Calculated properties

| crystal | space group | system | method | remark | result |
|---|---|---|---|---|---|
| Sn5Te7 (tin telluride) | P-3m1 | - | rev-vdW-DF2 | - | average volume per atom 31.9 Å³/atom |
| Ga2MgGeN4 | Amm2 | - | MACE-MPA-0+D3(BJ) (machine-learned potential) | - | energy relative to the I-42m ordering 105.7 meV/atom |
| CdZnTe2 (cadmium zinc telluride) | Pm | - | GLLB-SC | - | computed energy gap 1.50 eV |
| intermetallic Mn2AlGa | P4/mmm | - | DFT-LDA | - | average volume per atom 12.3 Å³/atom |
| LiAlSe2 (lithium aluminum selenide) | R3m | - | DFT (PBEsol) | - | formation energy -0.93 eV atom⁻¹ |
| KInF3 (potassium indium fluoride) | R-3 | - | r2SCAN meta-GGA | - | crystal density 3.793 g/cm3; mean distance to the closest neighbouring atom 2.255 Å; a 6.536 Å; unit-cell edge length c 14.98 Å; mean first-shell distance ⟨R⟩ for the F site 2.093 Å |
| Bi2S2Se | Immm | - | DFT (PBEsol) | - | average volume per atom 29.4 Å³/atom |
| intermetallic Nb4V2Mo3 | P-3m1 | +2% biaxial strain in the (0001) plane, other dimensions held | DFT (PBEsol) | doubtful | E_strain 16.89 meV/atom |
| MnI2 (manganese iodide) | C2/m | on the lattice of MnAt2 | DFT-LDA | - | net magnetic moment μ 0.00 Bohr magnetons per atom |
| Lu2SbO2 | I4/mmm | - | r2SCAN meta-GGA | - | mean density of states in a window of roughly ±0.2 eV centred on EF 0.117 states/eV per atom |
| AuCd2AlTe4 (gold cadmium aluminum telluride) | I-42m | - | DFT (PBEsol) | - | lowest q = 0 optical phonon frequency ν_opt (minus sign if imaginary) 26.33 cm^-1 |
| Pd2Si3 (palladium silicide) | P6_3/mmc | - | DFT (PBEsol) | - | mean density of states in a window of roughly ±0.2 eV centred on EF 0.274 states/eV per atom |
| C6H4BClF3AsO2 | C2/c | - | r2SCAN+D3(BJ) | - | computed energy gap 3.11 eV |
| Sn4Pb4Se2Te3S3 | Pm | - | DFT (PBEsol) | - | average volume per atom 29.0 Å³/atom |
| ZnCdSr2O2Te2 | P3m1 | - | MACE-MPA-0 (machine-learned potential) | - | lowest q = 0 optical phonon frequency ν_opt (minus sign if imaginary) 32.40 cm^-1 |
| PtNi2Ge4 | R-3m | - | PBEsol+DMFT | - | largest screened d-shell local moment in the paramagnetic phase 0.023 μB; largest instantaneous d-electron local moment 0.986 μB; effective mass enhancement 1.088 |
| PbMoSe4 | P-1 | - | r2SCAN meta-GGA | - | formation energy -0.41 eV atom⁻¹ |
| Ga4NP2As | Cm | +3% uniaxial strain along [001], other dimensions held | PET-OMat-S (machine-learned potential) | - | E_strain 7.886 meV/atom; σ_uniaxial (tensile > 0) 4.392 GPa |
| Ba3CaSe4 | P4/mmm | - | r2SCAN meta-GGA | - | Debye temperature (elastic) 232.9 K |
| Hf2Nb2Ge3 (hafnium niobium germanide) | C2/m | - | DFT-LDA | doubtful: it includes the strain energy of another functional's geometry | formation energy -0.43 eV atom⁻¹ |
| ZrNi3Ge4 | Pm | - | optPBE-vdW | doubtful: it includes the strain energy of another functional's geometry | formation energy -0.22 eV atom⁻¹ |
| intermetallic Zr2VCu3 | P4/mmm | - | DFT (PBEsol) | - | average volume per atom 15.2 Å³/atom |
| SrMnGa3 | Pm-3m | - | DFT-LDA | doubtful: it includes the strain energy of another functional's geometry | formation energy -0.33 eV atom⁻¹ |
| C30H36Br2N2O4 | P-1 | - | SevenNet-0+D3(BJ) (machine-learned potential) | - | formation energy -0.28 eV atom⁻¹ |